Calculated properties

TiMoN2 [P-3m1]
functional: DFT (LDA)
lattice parameter along the a axis: 2.816 angstrom
lattice constant c: 5.501 angstrom
ρ_calc: 7.551 g/cm³
average nearest-neighbor distance: 2.116 angstrom
minimum distance between any two atoms: 2.102 angstrom

ferroelectric lithium niobate, neutral F interstitial (F_i), 40-atom cell, from the pure elements
functional: SevenNet-0 (machine-learned potential)
defect formation energy: 0.2 eV

SnZnSSe [R3m], neutral Se on the S site (Se_S), 28-atom cell, from the pure elements
functional: rev-vdW-DF2
defect formation energy: 0.4 eV

γ-stannous fluoride(001) surface [P4_12_12], 10.3 Å film
functional: DFT-PBEsol
IP: 5.5 eV